Calculated properties

formula	symmetry	functional	result
La$_{4}$Al$_{6}$O$_{15}$	C2/c, no. 15	DFT-r2SCAN	nearest neighbours (Al–O) 1.74 Å; nearest neighbours (La–O) 2.34 Å
FeGaF5	C2/m	r²SCAN+U	nearest neighbours (Ga–F) 1.85 Å; nearest neighbours (Fe–F) 1.93 Å